Calculated properties

[ωB97M-V//ωB97X-D3(BJ)] gas-phase dissociative electron attachment e⁻ + ScCl3(NMe3) → ScCl2(NMe3)⁻ + Cl (remark: not checked against measurements; a ground state's spin is unsure): thermochemical threshold energy at 0 K = 5.21 eV
[B2GP-PLYP-D3(BJ)//ωB97X-D3(BJ)] gas-phase ion-pair formation e⁻ + Ga(OH)(Me-amd)2 → Ga(Me-amd)2⁺ + OH⁻ + e⁻, Me-amd: N,N'-dimethylacetamidinato (remark: not checked against measurements): thermochemical threshold energy at 0 K = 6.99 eV
[ωB97M-V//ωB97X-D3(BJ)] gas-phase ion-pair formation e⁻ + ScCl3(PMe3) → ScCl3⁻ + PMe3⁺ + e⁻ (remark: not checked against measurements): thermochemical threshold energy at 0 K = 7.41 eV
[ωB97M-V//ωB97X-D3(BJ)] the gas-phase dissociative ionization e⁻ + Cu(nacnac)(OH2) → Cu(OH2)⁺ + nacnac + 2 e⁻, nacnac: N,N'-dimethyl-2,4-pentanediiminato (remark: not checked against measurements): thermochemical threshold energy at 0 K = 9.78 eV
[CCSD(T)//ωB97X-D3(BJ)] e⁻ + Ge(i-Pr)Cl3 → [Ge(i-Pr)Cl3]⁻* → GeCl3 + i-Pr⁻, gas phase (remark: not checked against measurements): thermochemical threshold energy at 0 K = 3.52 eV
[CCSD(T)//ωB97X-D3(BJ)] the gas-phase dissociative electron attachment e⁻ + BMe2(tBu) → BMe2⁻ + tBu (remark: not checked against measurements): thermochemical threshold energy at 0 K = 3.87 eV
[PBE0-D3(BJ)//ωB97X-D3(BJ)] gas-phase ion-pair formation e⁻ + NbF5(NMe3) → NbF4(NMe3)⁺ + F⁻ + e⁻ (remark: not checked against measurements): thermochemical threshold energy at 0 K = 8.81 eV
[PBE0-D3(BJ)//ωB97X-D3(BJ)] gas-phase ion-pair formation e⁻ + As(NH2)(NHtBu)2 → As(NH2)(NHtBu)⁻ + NHtBu⁺ (rearranged) + e⁻ (remark: not checked against measurements): thermochemical threshold energy at 0 K = 6.93 eV
[CCSD(T)//ωB97X-D3(BJ)] dissociative attachment process e + HfCl4(CO) → Cl⁻ + HfCl3(CO) in the gas phase (remark: not checked against measurements): thermochemical threshold energy at 0 K = 1.26 eV
[CCSD(T)//ωB97X-D3(BJ)] gas-phase ion-pair formation e⁻ + SeCl(NMe2) → SeCl⁻ + NMe2⁺ (rearranged) + e⁻ (remark: not checked against measurements): thermochemical threshold energy at 0 K = 5.69 eV
[ωB97M-V//ωB97X-D3(BJ)] gas-phase dissociative ionization e⁻ + Pd(NH2)(hfac) → Pd(hfac)⁺ + NH2 + 2 e⁻, hfac: hexafluoroacetylacetonato (remark: not checked against measurements): thermochemical threshold energy at 0 K = 10.84 eV